Computed values

1. amorphous HfO2 with 6.7 OH per nm², inhibitor layer of butylamine (bound by BuNH2 + OH* → C4H10N* + H2O), 1.19 nm² cell: r²SCAN+rVV10 (remark: this method missed its lab check on layers' densities and losses; one patch of a glass that a learned potential made) incremental reaction energy per molecule from 0 to 0.8 molecules per nm² 0.34 eV, incremental reaction energy per molecule from 0.8 to 1.7 molecules per nm² 0.41 eV, incremental reaction energy per molecule from 1.7 to 2.5 molecules per nm² 0.32 eV, incremental reaction energy per molecule from 2.5 to 3.3 molecules per nm² 0.46 eV